According to DFT-LDA, the neutral In vacancy (site 1 of 2) in AlGa5In2P8 in P3m1, No. 156 (48-atom cell) (remark: doubtful) has a M_tot per cell of 0.002 μB and a maximum local spin moment of 0.000 μB.
According to r2SCAN meta-GGA, the (10-10) CuZn6Zr2 surface in P-3m1, No. 164 (9.3 Å film) has a WF of 3.82 eV.
At the MACE-MPA-0 (machine-learned potential) level, AlAsSeZn in R3m, No. 160 shows an incompressibility of 69 GPa.
At the r2SCAN meta-GGA level, Sc replacing Zr in AlPd9Zr2 in P4/mmm, No. 123 (1 in 4) shows a density of states within about 0.4 eV of the Fermi energy of 0.412 states/eV per atom.
At the BLYP level, Pb6SSeTe4 in P1 shows a calculated maximum bandgap in the neighbourhood of the Fermi energy of 0.793 eV and a calculated energy of the lowest unoccupied state relative to the highest occupied state of 0.793 eV.
According to r²SCAN+rVV10, Fe substituting for Pt (next to 3 Ca, 3 In, 1 La and 4 Pt) in CaLaPt4In2 in P-6m2 (1 in 16) has a density of states within about 0.4 eV of the Fermi energy of 0.461 states/eV per atom, a spin polarization around the Fermi energy of -11.68 % and a maximum local spin moment of 3.004 μB.
At the DFT (PBEsol) level, the (110) surface of BaAuO2 in C2/m (20.6 Å film) shows a surface formation energy of 1.01 J/m².
At the rVV10 level, a neutral Se vacancy (site 3 of 4) in Hf3Zr2S6Se4 in P3m1 (45-atom cell) shows a M_tot per cell of 1.927 μB and a maximum local spin moment of 0.299 μB.